HSE06 gives interstitial Cu in InAl3As4 (space group P-43m) (an ordered alloy) a distance between Cu and its nearest neighbor Al in the 0 charge state of 2.46 Å and a distance between Cu and its nearest neighbor Al in the -1 charge state of 2.43 Å.